First-principles data

Q: What does r²SCAN give for TiSiC2 (space group R3m) (-1% biaxial strain in the (0001) plane)?
A: The strain component in the direction normal to (0001) is 0.489 %.

Task: estimate the r²SCAN result for Al3AsP2 (space group P3m1, #156) (under biaxial strain of +0.75% in the (0001) plane).
Answer: strain component in the direction normal to (0001) -0.371 %

Task: estimate the r²SCAN result for Ta2WSiC4 (space group P3m1) (-1.6% biaxial strain in the (0001) plane).
Answer: strain component in the direction normal to (0001) 1.287 %

Task: estimate the r²SCAN result for AlAs3In4Sb2 (space group R3m, #160) (under biaxial strain of +1.5% in the (0001) plane).
Answer: strain component in the direction normal to (0001) -0.837 %

Task: estimate the HSE06 result for MgZn3Se2Te2 (space group P3m1) (-2.4% biaxial strain in the (0001) plane).
Answer: strain component in the direction normal to (0001) 1.448 %

Q: What does HSE06 give for RbLi2SbBr6 (space group R-3) (+1.6% biaxial strain in the (0001) plane)?
A: The strain component in the direction normal to (0001) is -1.075 %.

Task: estimate the r2SCAN+D3(BJ) result for Mo2S5TeW (space group P3m1, #156) (under biaxial strain of +1% in the (0001) plane).
Answer: strain component in the direction normal to (0001) -0.702 %

Q: What does r²SCAN give for InCdGaF6 (space group P312) (+1.2% biaxial strain in the (0001) plane)?
A: The strain component in the direction normal to (0001) is -2.150 %.

Q: What does HSE06 give for AlAs3Ga3P (space group P3m1, #156) (under biaxial strain of -2% in the (0001) plane)?
A: The strain component in the direction normal to (0001) is 0.806 %.

Q: What does r2SCAN+D3(BJ) give for HfPtS6Zr (space group P3m1, #156) (under biaxial strain of +0.75% in the (0001) plane)?
A: The strain component in the direction normal to (0001) is -0.513 %.

Q: What does r²SCAN give for Ga4InP3Sb2 (space group R3m, #160) (under biaxial strain of +1.5% in the (0001) plane)?
A: The strain component in the direction normal to (0001) is -0.674 %.

Task: estimate the HSE06+D3 result for Li2H6PtO6 (space group P-3) (-1.5% biaxial strain in the (0001) plane).
Answer: strain component in the direction normal to (0001) 0.822 %

Q: What does r²SCAN give for O6SbTeTl (space group P312, #149) (under biaxial strain of -1% in the (0001) plane)?
A: The strain component in the direction normal to (0001) is 0.983 %.

Task: estimate the r²SCAN result for CGe2Sn (space group R3m, #160) (under biaxial strain of -2% in the (0001) plane).
Answer: strain component in the direction normal to (0001) 0.669 %

Task: estimate the r2SCAN+rVV10 result for Mo2Se2Te4W (space group P-6m2, #187) (under biaxial strain of -4.5% in the (0001) plane).
Answer: strain component in the direction normal to (0001) 1.925 %

Task: estimate the r2SCAN+D3(BJ) result for Pt2S2Se4Ti (space group P3m1, #156) (under biaxial strain of -1.5% in the (0001) plane).
Answer: strain component in the direction normal to (0001) 2.501 %

Q: What does HSE06 give for Mg3Mn3Se4Te2 (space group P3m1) (+3% biaxial strain in the (0001) plane) (remark: not the ground state)?
A: The strain component in the direction normal to (0001) is -2.459 %.

Q: What does r²SCAN give for Al2Fe7 (space group P-3m1, #164) (under biaxial strain of +1.2% in the (0001) plane)?
A: The strain component in the direction normal to (0001) is -0.365 %.

Task: estimate the r2SCAN+D3(BJ) result for Mo2S7SeW2 (space group P3m1, #156) (under biaxial strain of -0.75% in the (0001) plane).
Answer: strain component in the direction normal to (0001) 0.286 %

Task: estimate the r2SCAN+D3(BJ) result for PtS3SeTi (space group P3m1, #156) (under biaxial strain of +0.8% in the (0001) plane).
Answer: strain component in the direction normal to (0001) -0.847 %

Q: What does r²SCAN give for MgCdZn3S5 (space group R3m) (-2% biaxial strain in the (0001) plane)?
A: The strain component in the direction normal to (0001) is 1.369 %.

Q: What does r²SCAN give for ordered Ge0.75Si0.25 (space group P3m1, #156) (under biaxial strain of +1% in the (0001) plane)?
A: The strain component in the direction normal to (0001) is -0.239 %.

Q: What does GGA-PBEsol give for As2CaZn2 (space group P-3m1, #164) (under biaxial strain of -1% in the (0001) plane)?
A: The strain component in the direction normal to (0001) is 0.566 %.

Task: estimate the r2SCAN+D3(BJ) result for Hf3S3Se2Te (space group P3m1, #156) (under biaxial strain of +1.5% in the (0001) plane).
Answer: strain component in the direction normal to (0001) -0.719 %